DFT results

When a substitutional Si impurity at the Ge site in tetragonal CaPd2Ge2 [I4/mmm, no. 139] (under -1.5% of biaxial strain in the (001) plane (on the ordered crystal's own axes), 1 in 10) is calculated with PET-OMat-S (machine-learned potential), the substitution energy is -0.25 eV.
We ran PBEsol on S substituting for P (4-fold site) in InBP2 [R3m] (1 in 14) and found that its substitution energy is -0.52 eV.
We ran PBEsol on a substitutional Se impurity at the Te site in tetragonal InTe (indium monotelluride) [I4/mcm, no. 140] (under +1% of biaxial strain in the (001) plane, 1 in 16) and found that its substitution energy is -0.23 eV.
When a substitutional Sn impurity at the Al site (site 2 of 2) in monoclinic ordered Al0.4Ga0.6As [Cm, no. 8] (1 in 6) is calculated with PBE (remark: doubtful), the substitution energy is 1.40 eV.
When Fe substituting for Pt (site 3 of 3) in Pt4SSe7 [Pm] (1 in 8) is calculated with PBEsol (remark: doubtful: it includes the strain energy of another functional's geometry), the substitution energy is 0.41 eV.
When a substitutional vanadium impurity at the Ta site in rhombohedral TiTaC2 [R-3m, no. 166] (1 in 8) is calculated with MACE-MPA-0 (machine-learned potential), the substitution energy is 0.32 eV.
When C substituting for N in Ge3N4 [I-43d] (1 in 16) is calculated with PBE, the substitution energy is 2.04 eV.
When a substitutional Rb impurity at the K site in cubic K2WCl6 (potassium hexachlorotungstate(IV)) [Fm-3m, no. 225] (1 in 8) is calculated with PET-MAD-S 1.6 (machine-learned potential), the substitution energy is -0.17 eV.
We ran PET-OMat-S (machine-learned potential) on a substitutional vanadium impurity at the Zr site in cubic ordered Zr0.25Ti0.75N [Pm-3m, no. 221] (1 in 4) and found that its substitution energy is 1.11 eV.
We ran r2SCAN on a substitutional Ni impurity at the Pd site in rhombohedral FePdSi4 [R-3m, no. 166] (1 in 4) and found that its substitution energy is -0.23 eV.
We ran r2SCAN on a substitutional C impurity at the N site (next to 1 Ge and 3 Si) in orthorhombic GeSi2N4 [Imma, no. 74] (1 in 16) and found that its substitution energy is 3.83 eV.
When a substitutional Ge impurity at the Ga site in monoclinic ordered In0.75Ga0.25N [Cm, no. 8] (under +1.2% of biaxial strain in the (001) plane ({10-11} on the underlying hexagonal axes), 1 in 4) is calculated with r2SCAN+SOC (remark: doubtful: it includes the strain energy of another functional's geometry), the substitution energy is 1.17 eV.
We ran PET-OMat-S (machine-learned potential) on a substitutional Fe impurity at the Ni site (7-fold site) in hexagonal CaNi4PbSi2 [P-6m2, no. 187] (1 in 16) and found that its substitution energy is 0.91 eV.
When Sb substituting for Ge (next to 1 Ge and 3 Si) in Ge3Si3C2 [P3m1] (1 in 12) is calculated with SevenNet-l3i5 (machine-learned potential) (remark: doubtful: it relaxed to a cell whose proportions differ from the given one's by over 8%), the substitution energy is 0.76 eV.
We ran PBEsol on a substitutional Cd impurity at the In site (site 4 of 4) in monoclinic ordered In0.8Ga0.2As [Cm, no. 8] (1 in 12) (remark: doubtful) and found that its substitution energy is 0.73 eV.
When a substitutional Hg impurity at the In site (site 2 of 3) in trigonal In3GaSe3S [P3m1, no. 156] (1 in 12) is calculated with LDA (remark: doubtful: it includes the strain energy of another functional's geometry), the substitution energy is 1.10 eV.
We ran r2SCAN+rVV10 on a substitutional S impurity at the O site in tetragonal Mg6SnPbO2 [I4/mmm, no. 139] (1 in 6) (remark: doubtful: it includes the strain energy of another functional's geometry) and found that its substitution energy is 3.09 eV.
When a substitutional Ge impurity at the N site (next to 2 Sc and 4 Y) in tetragonal YSc3InN5 [I4mm, no. 107] (1 in 25) is calculated with PET-OMat-S+D3(BJ) (machine-learned potential), the substitution energy is 7.25 eV.
We ran PET-OMat-S+D3(BJ) (machine-learned potential) on P substituting for S (site 1 of 7) in W2Mo2S7Te [P3m1] (1 in 21) and found that its substitution energy is 1.53 eV.
We ran PBE on a substitutional P impurity at the As site (next to 1 As, 2 Ni and 1 Pt) in monoclinic NiPtAs4 [P2_1/c, no. 14] (1 in 16) (remark: doubtful: it includes the strain energy of another functional's geometry) and found that its substitution energy is -0.12 eV.
When a substitutional Zn impurity at the Al site (site 4 of 5) in trigonal ordered W0.5Mo0.5Al5 [P312, no. 149] (1 in 40) is calculated with WC (remark: doubtful: it includes the strain energy of another functional's geometry), the substitution energy is 0.37 eV.
When a substitutional Pd impurity at the Ni site (next to 4 Al and 10 Ni) in tetragonal Ni3Al2 [P4/mmm, no. 123] (1 in 24) is calculated with PBEsol, the substitution energy is -0.15 eV.
When a substitutional Bi impurity at the Si site (site 2 of 5) in monoclinic ordered Si2.5Ge0.5C2 [Cm, no. 8] (1 in 15) is calculated with PBE+D3 (remark: doubtful: it includes the strain energy of another functional's geometry), the substitution energy is 4.59 eV.
When Mn substituting for Ag in AgCuBr2 [R3m] (1 in 7) is calculated with PBE, the substitution energy is 0.67 eV.
When a substitutional In impurity at the Sn site in rhombohedral PbSnSSe [R3m, no. 160] (1 in 7) is calculated with BLYP (remark: doubtful: it includes the strain energy of another functional's geometry), the substitution energy is 0.28 eV.
We ran PET-OMat-S (machine-learned potential) on a substitutional Fe impurity at the Al site (next to 4 Al and 10 Li) in trigonal Li5Al4 [P-3m1, no. 164] (1 in 16) and found that its substitution energy is 0.98 eV.
We ran LDA on a substitutional Hf impurity at the Ti site in rhombohedral TiTaW2Mo4 [R-3m, no. 166] (1 in 4) and found that its substitution energy is 0.35 eV.
We ran PBE on a substitutional P impurity at the Te site in orthorhombic Na2Te (sodium telluride) [Pnma, no. 62] (1 in 8) and found that its substitution energy is 2.65 eV.
We ran MACE-MPA-0 (machine-learned potential) on Se substituting for As (site 2 of 5) in In6PAs5 [P3m1] (1 in 20) and found that its substitution energy is -0.24 eV.
We ran PBE on a substitutional Al impurity at the Zn site (site 2 of 3) in trigonal ordered Mg0.25Zn0.75O [P3m1, no. 156] (under -2% of biaxial strain in the (0001) plane, 1 in 12) (remark: doubtful: it includes the strain energy of another functional's geometry) and found that its substitution energy is -2.24 eV.
When Zr substituting for Hf (site 2 of 3) in Hf5TiN6 [P-3m1] (1 in 20) is calculated with r2SCAN, the substitution energy is -0.09 eV.
We ran PBE+D3(BJ) on Se substituting for S (next to 3 Hf) in HfZrS4 [P-3m1] (1 in 16) and found that its substitution energy is 0.56 eV.